{"compound": "orthorhombic Ca₃Au₂Bi₂", "space_group": "#65", "method": "r²SCAN", "bulk modulus [GPa]": 49}
{"compound": "rhombohedral CdInSbTe", "space_group": "#160", "method": "the Wannier-Mott model (on r2SCAN's masses and permittivity)", "remark": "by the Wannier-Mott model", "calculated binding energy of the exciton that the optical gap counts [eV]": 0.00}